Computed values

With PBE+U, we obtain for LiCaFe2F7 in Imma a net moment of 0.00 μB per atom.
With r2SCAN-L, we obtain for LaFeNb2O7Cl in P4/mmm a net moment of 0.34 μB per atom.
Calculations on BaMn2Ge2 in I4/mmm (FM ordering) with rVV10 yield a net moment of 0.83 μB per atom.
With HISS, we obtain for triiron aluminide in Fm-3m ([111] axis strained by -3.6%, remaining dimensions unchanged) (remark: doubtful: the cells may be in different spin or electronic states, so their differences needn't come from the stated change) a net moment of 2.06 μB per atom. Measurements on unstrained Fe3Al (Fm-3m) find a saturation moment per atom of 1.3 μB.
Calculations on FeCu2 in Fmmm ((001) in-plane biaxial strain of +1.5%, no out-of-plane cell relaxation) with GAM (remark: not the ground state) yield a net moment of 0.00 μB per atom.
Calculations on BaCoC2O6 in R-3m (ferromagnetic (10-10) planes stacked antiferromagnetically) with r2SCAN+rVV10 yield a net moment of 0.00 μB per atom.
Calculations on LiMnIrO6 in P-31c with DFT (r2SCAN) (remark: doubtful) yield a net moment of 0.11 μB per atom.
Calculations on Li2NiIn in F-43m (with the lattice vectors of Li2PtIn) with DFT (PBEsol) yield a net moment of 0.00 μB per atom.
With HSEsol, we obtain for Fe5Ir in Amm2 (+0.75% [100]/[001] shear strain) (remark: doubtful) a net moment of 2.47 μB per atom.
With BLYP, we obtain for Ba4NiSbO8 in Cmmm a net moment of 0.08 μB per atom.
With DFT (PBEsol), we obtain for Ba3Mn2FeO9 in P3m1 (-0.75% biaxial strain in the (0001) plane) a net moment of 0.27 μB per atom.
With hybrid DFT (HSE06), we obtain for NdPd2Pb2 in I4/mmm (remark: not the ground state; doubtful: the cell isn't fully relaxed) a net moment of 0.81 μB per atom.